Calculated properties

HSE06 predicts that interstitial C near the interface of nitrided SiO2 on 4H-SiC(11-20) (5.3 Å into the amorphous SiO2 from interface 2, bonded to 1 O + 1 Si at charge +2, bonded to 1 O + 2 Si at charge -1) (remark: one site in one model) has a total spin moment in charge state +2 of 0.00 Bohr magnetons, a closest-neighbor bond length of the C atom, to O, charge state +2 of 1.109 angstrom and a net atomic charge on the C atom from IAO population analysis, charge state +2 of 0.35 e.
HSE06 gives the H-decorated V_O near the interface between the (001) face of monoclinic HfO2 and amorphous SiO2 (at a depth of 2.0 Å in amorphous SiO2 from interface 1) (remark: one site in one model; the passivant doesn't stay bonded at the defect) a total spin moment in charge state +3 of 0.00 Bohr magnetons, a closest-neighbor bond length of the H atom, to O, charge state +3 of 0.963 angstrom and a net atomic charge on the H atom from IAO population analysis, charge state +3 of 0.43 e.
HSE06 predicts that a V_N–2F complex near the SiO2/GaN(1-100) interface (0.5 angstroms inside the GaN from interface 1) (remark: one site in one model; its depth differs with its charge) has a total spin moment in charge state -1 of 0.00 Bohr magnetons.
HSE06 gives near-interface In vacancy in Al2O3/In0.5Ga0.5As(110) (In0.5Ga0.5As side of interface 2, 7.0 Å in, lower In0.5Ga0.5As (110) face against Al2O3, 4 As first neighbours) (remark: one site in one model) a total spin moment in charge state -1 of 0.00 Bohr magnetons and a shortest distance between As atoms on opposite sides of the vacancy, charge state -1 of 3.47 angstrom.